compound, space group, system, functional, remark, result
amorphous SiO2 with 1.4 free OH per nm², -, "etch step (*O)2SiF2 + HF(g) + HF(g) → (*O)SiF3 + *OH + HF(g) (HF breaking the Si-O back bond, with a second HF as the proton's relay; once the site has reacted with 1 HF), at the Si that starts bonded to F at 1.58, F at 1.58, O at 1.59 and O at 1.61 Å, whose 1.59 Å bond breaks, 1.45 nm² cell", HSE06-D3(BJ)//r²SCAN+rVV10, "one patch of a glass that a learned potential made; one site of one small amorphous model; other bonds change too; the product has a lower form; the surface is metastable, as it has a lower form", "calculated band gap E_g of the thin slab after reaction (surface states included, any gas-phase product removed) 6.78 eV; vacuum-referenced energy of the slab's highest occupied state after reaction and desorption of any volatile product -8.56 eV; bottom of the slab's unoccupied states relative to vacuum at the end of the step, with any evolved gas removed -1.78 eV"
"(2×1)-reconstructed Si(100) surface with one Si–OH and one Si–H per dimer, all Si–OH on the same side of the row", -, "C atom (in a molecule with no bond to the surface; bonded to 2 H and 2 C; one of 2 alike) of intact adsorbed BuNH2, coverage 0.85 per nm²", PBEsol ΔSCF on r²SCAN+rVV10 geometries, "not checked against measurements; the surface is metastable, as it has a lower form", "core-level C 1s binding-energy shift (relative to C bonded to 2 H and 2 C in gaseous BuNH2, a mean over 2 such atoms) -1.02 eV"
interstitial H in amorphous In2O3 (in cells of 150 atoms), -, 150-atom sample no. 1, HSE06 (relaxed in HSE06) + transition-state theory with r²SCAN prefactors, "a learned potential made the glass; the activation energy is too high, to judge by measurements on In-Ga-Zn oxides", "log10 D (cm²/s) at 100 °C, q = +1 -17.5; log10 D (cm²/s) at 200 °C, q = +1 -14.1; log10 D (cm²/s) at 300 °C, q = +1 -11.8; log10 D (cm²/s) at 400 °C, q = +1 -10.3"
Hf, #194, Li interstitial, r²SCAN, -, local magnetic moment on Li 0 Bohr magnetons; defect relaxation volume 13.4 Å^3; shortest lithium-hafnium distance 2.28 angstrom
water-induced rupture of the Ge–Ge bond in the model germanium cluster GeH(OH)2-GeH3 with the aid of NH3 in aqueous medium, -, "3 further explicit waters, etchant at 1 mol/L, associative path", PBE0-D3(BJ)/SMD//B3LYP-D4, this method missed its lab check; ωB97M-V's barriers for Ge and SiGe are far above those from measured etch rates, "free energy of activation ΔG_act (25 °C, max. rise from reactants or any prior minimum) 98.8 kJ mol⁻¹; log10 k (Eyring, per bond, k in s⁻¹, 25 °C, 1 M etchant) -4.5"
"4H-SiC(0001), with one OH on each top Si atom", -, "C atom (in C6H18HfN3; bonded to 3 H and N; one of 6 alike) of the adsorbed product of the step O-H* + Hf(NMe2)4 → O-Hf(NMe2)3* + HNMe2, coverage 1.02 per nm²", HSE06 ΔSCF on r²SCAN+rVV10 geometries, not checked against measurements; an idealized termination; the product may have lower forms, "C 1s core-level shift (CLS) vs. C bonded to 3 H and N in gas-phase TDMAH, averaged over 8 such atoms -0.91 eV"
monoclinic HfO2, P21/c, "Sc on Hf's site next to Si on Hf's site, charge -2, spin 1/2, about C1 symmetry, nucleus: O with 1 Si at 1.68 Å, 1 Hf at 2.09 Å and 1 Sc at 2.15 Å, 1.68 Å from the atom with the most spin", HSE, -, ¹⁷O isotropic hyperfine coupling constant -33.2 MHz; anisotropic part b of the ¹⁷O hyperfine interaction (A∥ = a_iso + 2b) -8.59 MHz; oxygen-17 quadrupole coupling constant (QCC) -2.54 MHz; quadrupolar asymmetry parameter η_Q 0.80; net unpaired spin inside the atomic Voronoi polyhedron 0.050 electrons; s-orbital spin population in the atom's PAW sphere 0.004 electrons
amorphous InGaO_x (In/Ga = 2/1), -, "In atom (bonded to 6 O at 2.09 to 2.34 Å), defect-free, quenched sample 7", r²SCAN with semicore states, "such values missed their lab check, which had only other elements; a learned potential made the glass", C_Q(¹¹⁵In) -205 MHz